Simulation summary

In3Zr (I4/mmm, tetragonal) by r²SCAN -> a 4.324 angstrom, lattice constant c 19.076 angstrom